DFT results

Calculations on RuRh3Al8 (Immm) with DFT-r2SCAN (remark: doubtful: the cell and its end members may not have kept one structure) yield an excess enthalpy over a mechanical mixture of I4/mmm RuAl2 and I4/mmm RhAl2 of 17.60 meV atom⁻¹.